Simulation summary

Within SevenNet-0 (machine-learned potential), CdIn2 (Fm-3m, #225) is found to have an energy of formation of 0.0 eV/atom.
Within PET-OMat-S (machine-learned potential), Zn5S2Se2Te (I-4m2, #119) is found to have an energy of formation of -0.7 eV/atom.